At the r²SCAN level, As substituting for Ge (site 3 of 3) in Ge3Si5 [P3m1] (1 in 12) (remark: doubtful: it includes the strain energy of another functional's geometry) shows a substitution energy of 0.39 eV.

According to AM05, the (110) surface of TiTaSi4 [F222] (4.1 Å film) (remark: doubtful) has a density of states within about 0.2 eV of the Fermi level of 0.704 states/eV per atom.

Experiment gives Al0.25Ga0.75N (alloy, amorphous) an optical gap of 4.1 eV (film, from transmission cutoff near 300 nm, UV-visible transmission). At the HSEsol level, the (010) surface of AlGa3N4 [Cm] (6.3 Å film) shows a calculated band gap of 3.31 eV.

At the GGA-PBE level, a (11-20)-oriented high-pressure rhombohedral KO3Cl surface (thickness t = 5.7 Å) shows an electron affinity of 1.09 eV.